Computed values

PBEsol ΔSCF on r2SCAN+rVV10 geometries predicts that a C atom (in C4H11HfO2; bonded to 2 H, O and C; one of 2 alike) of the adsorbed product of the step O-Hf(OEt)3* → O-HfH(OEt)2* + MeCH=O (earlier: Hf(OEt)4 monomer binds at O-H and loses OEt as EtOH) on hydroxylated α-cristobalite SiO2(101) (single silanols, 4.9 OH/nm²) (coverage 0.61 per nm²) (remark: its lab check passed, but had no case like this; the product may have lower forms) has a C 1s binding energy (referenced to the vacuum level of the adsorbate-free surface, calibrated to one measured line) of 291.90 eV.

RPBE ΔSCF on r2SCAN+rVV10 geometries gives a C atom (in CO; bonded to O, and to Ru of the surface) of the adsorbed product of the step W(CO)6 → W(CO)5* + CO* on bare (0001)-oriented ruthenium surface (coverage 0.99 per nm²) (remark: its lab check passed, but had no case like this; the product may have lower forms) a C 1s BE (vs. EF, one-point calibration to experiment) of 285.42 eV.